Calculated properties

crystal; symmetry; system; functional; remark; result
Au3 Ba2 Ge1; Pmm2; -; r²SCAN+SOC; doubtful: it includes the strain energy of another functional's geometry; energy of formation -0.74 eV/atom
Cd2 Hg4 S1 Se5; P1; -; Stillinger-Weber (force field); -; volume 27.5 Å³/atom
V3Mo5N8; P2/m; neutral N vacancy (site 2 of 4), 32-atom cell, from the pure elements; DFT-PBEsol; -; defect formation energy 2.44 eV
CaLaCo4As4; P4/mmm; (101) surface, 14.8 Å film; DFT (LDA); -; "density of states within about 0.2 eV of the Fermi level 0.657 states/eV per atom; spin polarisation near the Fermi level 7.72 %; largest spin moment on one atom 0.754 μB"
Ca4 Pd3 Rh1; P4/mmm; V_Pd^{0} (site 1 of 3), supercell of 32 atoms; HSEsol; -; density of states within about 0.4 eV of the Fermi level 0.291 states/eV per atom
Ba1 Cu1 Sb1; P6_3/mmc; -; PBEsol+D3(BJ); -; computed gap between filled and empty levels 0.000 eV
Lu1 O12 Sb5 Te1; P1; -; MACE-MPA-0+D3(BJ) (machine-learned potential); -; energy of formation -1.77 eV/atom
Al1 Co1 Ir1 V1(110) surface; F-43m; t_film = 4.2 Å; DFT-HSE06; -; net moment 0.53 μB/atom
ordered InP0.25As0.75(10-10) surface; R-3m; t_film = 3.4 Å; DFT-HSE06; -; computed band gap 0.00 eV
Co4 Pd1 Sc5(110) surface; P4/mmm; t_film = 8.7 Å; DFT-HSE06; doubtful: it includes the strain energy of another functional's geometry; surface energy 1.88 J/m2
Ag2ZnAsS4; I-4; Se substituting for As, 1 in 4; r²SCAN-L; doubtful: it includes the strain energy of another functional's geometry; substitution energy 1.12 eV
O4 W1 Y1; Cmmm; V_O^{0} (3-fold site), supercell of 24 atoms; DFT-PBEsol; -; density of states within about 0.4 eV of the Fermi level 0.409 states/eV per atom
Al2 Pt3 Zn1 Zr3; -; thin film exposing the (010) face, ~12 Å thick ({10-10} of the parent hexagonal lattice), outermost Pt replaced by Cu; DFT-HSE06; -; work function 3.69 eV
Ag2 Ba1 S1 Si1 Te3; Cm; Ge_Si, 1 out of 4; mBEEF; doubtful: it includes the strain energy of another functional's geometry; substitution energy 0.41 eV
Mg3 S1 Se2(010) surface; Immm; t_film = 10.7 Å; DFT-r2SCAN; -; electron affinity 2.71 eV
Al1 N1 Nb1 Ti1(11-20) surface; P-6m2; t_film = 6.0 Å; GAM; -; work function 3.46 eV
C1 Se3 Ta3; R-3; -; rVV10; -; "elastic constant C33 71.55 GPa; elastic constant C44 12.85 GPa; Poisson's ratio (Hill average) 0.285"
Na3CrO4; I-42m; (100) surface, 12.5 Å film; GAM; -; "density of states within about 0.2 eV of the Fermi level 0.574 states/eV per atom; spin polarisation near the Fermi level 99.45 %; largest spin moment on one atom 1.391 μB"
V5S4; I4/m; I substituting for S, 1 in 12; r²SCAN+SOC; doubtful: it includes the strain energy of another functional's geometry; substitution energy 3.40 eV
Ag1 Au1 Ca4 N2; Pm; V_Ca^{0} (site 1 of 4), relative to the pure elements, supercell of 32 atoms; AM05; doubtful: it includes the strain energy of another functional's geometry; defect formation energy 3.96 eV
Co4 Ga3 Sn1; R-3m; Al_Sn, 1 out of 4; DFT-PBEsol; -; substitution energy -1.38 eV
Bi2 Hg1 Sn1(110) surface; Fm-3m; t_film = 13.5 Å; DFT (LDA); -; work function 4.34 eV
Al1 Ir1 Lu1; P-62m; Sn_Al, 16.7% Sn doping; DFT-HSE06; -; density of states within about 0.4 eV of the Fermi level 0.463 states/eV per atom
Ca1 Ni1 Si2(11-20) surface; P6_3/mmc; t_film = 3.8 Å; HISS; -; computed band gap 0.00 eV